{"formula": "SmTmO3", "sg": "Pnma", "xc": "GGA-PBE", "remark": "4f moments left out", "net magnetic moment μ [μB/atom]": 0.00}
{"formula": "Gd3Sc2S7", "sg": "C2/m", "xc": "r²SCAN", "mean atomic volume [Å³/atom]": 21.6}
{"formula": "MnB2O4", "sg": "I422", "xc": "r2SCAN+U", "mean atomic volume [Å³/atom]": 8.8}
{"formula": "Cs2Sr4I9", "sg": "P-1", "xc": "HSE", "calculated E_gap [eV]": 0.78}